Calculated properties

We ran PBE on Lu2InGaO6 (P-3m1) (lattice fixed to that of Sc2InGaO6) and found that its average nearest-neighbor distance ⟨d_NN⟩ is 2.086 Å and its Lu-site bond length averaged over the 5 nearest neighbours is 2.049 Å.
When ordered Ta0.75Nb0.25C (Pmm2) (lattice fixed to that of Ta3NbN4) is calculated with PBE, the average nearest-neighbor distance ⟨d_NN⟩ is 2.234 Å and the C-site bond length averaged over the 6 nearest neighbours is 2.236 Å.
When a two-dimensional structure of AsSbSTe2 (biaxial strain ε_∥ = +0.8%) is calculated with LDA, the average nearest-neighbor distance ⟨d_NN⟩ is 2.775 Å, the thickness t measured between outermost atomic centres is 6.790 Å, the shortest Sb nearest-neighbour distance is 2.662 Å and the distance from antimony to the furthest atom in its first coordination sphere is 2.662 Å.
When Mo6NiTe8 (R-3) (lattice fixed to that of Mo6NiSe8) is calculated with PBEsol, the average nearest-neighbor distance ⟨d_NN⟩ is 2.522 Å and the Te-site bond length averaged over the 4 nearest neighbours is 2.626 Å.
We ran PBEsol on a sheet of Ge2SbScSe5 (+2% biaxial strain in its plane) and found that its average nearest-neighbor distance ⟨d_NN⟩ is 2.746 Å, its thickness t measured between outermost atomic centres is 12.71 Å, its shortest Se nearest-neighbour distance is 2.617 Å and its distance from selenium to the furthest atom in its first coordination sphere is 2.985 Å.
When indium monotelluride (InTe) (R3m) (+2.4% (0001) biaxial strain, out-of-plane dimension fixed) is calculated with PBE+D3(BJ), the average nearest-neighbor distance ⟨d_NN⟩ is 2.839 Å, the shortest Te nearest-neighbour distance is 2.879 Å and the distance from tellurium to the furthest atom in its first coordination sphere is 2.882 Å.
When a two-dimensional structure of Pd5AlI2 (+1.5% in-plane uniaxial strain perpendicular to the shortest lattice vector, other dimensions fixed) is calculated with PBEsol, the average nearest-neighbor distance ⟨d_NN⟩ is 2.666 Å, the thickness t measured between outermost atomic centres is 7.089 Å, the shortest Pd nearest-neighbour distance is 2.651 Å and the distance from palladium to the furthest atom in its first coordination sphere is 2.864 Å.
We ran PBE on Cu4Zn (P-6m2) (applied [0001]–[11-20] shear of +1.8%) and found that its average nearest-neighbor distance ⟨d_NN⟩ is 2.562 Å, its shortest Zn nearest-neighbour distance is 2.606 Å and its distance from zinc to the furthest atom in its first coordination sphere is 2.648 Å.
We ran PBEsol on Pt2Ni2GeSi3 (Pm) (under uniaxial strain of +2% in the [100] direction, other dimensions fixed) and found that its average nearest-neighbor distance ⟨d_NN⟩ is 2.356 Å, its shortest Pt nearest-neighbour distance is 2.384 Å and its distance from platinum to the furthest atom in its first coordination sphere is 2.880 Å.
We ran PBE+D3(BJ) on CuSnO2 (P4mm) (-3.6% (001) biaxial strain, out-of-plane dimension fixed) and found that its average nearest-neighbor distance ⟨d_NN⟩ is 1.981 Å, its shortest O nearest-neighbour distance is 1.897 Å and its distance from oxygen to the furthest atom in its first coordination sphere is 1.897 Å.
We ran rev-vdW-DF2 on CdSn2GeO4 (Cm) (lattice fixed to that of MgSn2GeO4) and found that its average nearest-neighbor distance ⟨d_NN⟩ is 2.121 Å and its Cd-site bond length averaged over the 4 nearest neighbours is 2.309 Å.
When a two-dimensional structure of GeBiSbTe4 (uniaxially strained by +3% along a shortest lattice vector) is calculated with PBE, the average nearest-neighbor distance ⟨d_NN⟩ is 3.019 Å, the thickness t measured between outermost atomic centres is 10.85 Å, the shortest Bi nearest-neighbour distance is 3.055 Å, the distance from bismuth to the furthest atom in its first coordination sphere is 3.295 Å and the lateral strain ε_lat (in-plane) is -0.649 %.
We ran r2SCAN on K5PS4Cl2 (Amm2) (lattice fixed to that of Ag5PS4Cl2) and found that its average nearest-neighbor distance ⟨d_NN⟩ is 2.402 Å and its mean distance between the K site and its first-shell neighbors is 2.745 Å.
When ordered Ti0.5Hf0.5O2 (Cmmm) (+1.6% (001) biaxial strain, out-of-plane dimension fixed) is calculated with PBEsol, the average nearest-neighbor distance ⟨d_NN⟩ is 2.006 Å, the shortest O nearest-neighbour distance is 1.990 Å and the distance from oxygen to the furthest atom in its first coordination sphere is 2.126 Å.
When beta′-AgZn (Pm-3m) (-2.25% (001) biaxial strain, out-of-plane dimension fixed) is calculated with r2SCAN, the average nearest-neighbor distance ⟨d_NN⟩ is 2.683 Å, the shortest Ag nearest-neighbour distance is 2.683 Å and the distance from silver to the furthest atom in its first coordination sphere is 2.683 Å.
When Hf3TiN4 (Pmm2) (-2.25% uniaxial strain along [001], other dimensions held) is calculated with r2SCAN, the average nearest-neighbor distance ⟨d_NN⟩ is 2.191 Å, the shortest Ti nearest-neighbour distance is 2.176 Å and the distance from titanium to the furthest atom in its first coordination sphere is 2.203 Å.
We ran PBEsol on NiCu4 (R-3m) (under uniaxial strain of +2.4% in the [0001] direction, other dimensions fixed) and found that its average nearest-neighbor distance ⟨d_NN⟩ is 2.496 Å, its shortest Ni nearest-neighbour distance is 2.496 Å and its distance from nickel to the furthest atom in its first coordination sphere is 2.511 Å.
We ran PBE on Cs2CuScI6 (Fm-3m) (lattice fixed to that of Cs2CuAlI6) and found that its average nearest-neighbor distance ⟨d_NN⟩ is 3.110 Å and its Sc-site bond length averaged over the 6 nearest neighbours is 2.895 Å.
We ran PBEsol on ordered RbBr0.75Cl0.25 (Im-3m) (lattice fixed to that of Cs4Br3Cl) and found that its average nearest-neighbor distance ⟨d_NN⟩ is 3.640 Å and its Rb-site bond length averaged over the 8 nearest neighbours is 3.640 Å.
We ran PBEsol on AlPt (P213) (on the lattice of MgPt) and found that its average nearest-neighbor distance ⟨d_NN⟩ is 2.672 Å and its Al-site bond length averaged over the 7 nearest neighbours is 2.690 Å.
When LiCuMn4S8 (F-43m) (on the lattice of LiCuTi4S8) is calculated with PBE, the average nearest-neighbor distance ⟨d_NN⟩ is 2.382 Å and the Mn-site bond length averaged over the 6 nearest neighbours is 2.410 Å.
We ran r2SCAN on CaPbHfTiO6 (Pm) (remark: doubtful: the cells may differ in a second way, such as a distortion that only some of them made, so their differences needn't come from the stated change) and found that its average nearest-neighbor distance ⟨d_NN⟩ is 2.025 Å, its shortest O nearest-neighbour distance is 1.785 Å and its distance from oxygen to the furthest atom in its first coordination sphere is 2.226 Å.
When O3-sodium cobalt oxide (R-3m) (under uniaxial strain of +2.4% in the [1-100] direction, other dimensions fixed) is calculated with r2SCAN, the average nearest-neighbor distance ⟨d_NN⟩ is 2.034 Å, the shortest Co nearest-neighbour distance is 1.942 Å and the distance from cobalt to the furthest atom in its first coordination sphere is 1.962 Å.
When cubic double perovskite CoPb2TeO6 (+3% (001) biaxial strain, out-of-plane dimension fixed) is calculated with PBE (remark: not the ground state), the average nearest-neighbor distance ⟨d_NN⟩ is 2.170 Å, the shortest Pb nearest-neighbour distance is 2.901 Å and the distance from lead to the furthest atom in its first coordination sphere is 2.942 Å.